First-principles data

ZnTe (F-43m) with Br replacing 3.12% of the Te atoms (5.6×10²⁰ cm⁻³), periodic array of neutral dopants, at the undoped r2SCAN+rVV10 lattice, no spin-orbit coupling
functional: HSE06 on r2SCAN geometries
remark: this method missed its lab check; the sampled k-points may miss some valleys
rise of the absorption edge (undoped host with as many electrons in jellium): 0.664 eV
optical effective mass (undoped host with as many electrons in jellium): 0.244 m_e
unscreened plasma energy (undoped host with as many electrons in jellium): 1.77 eV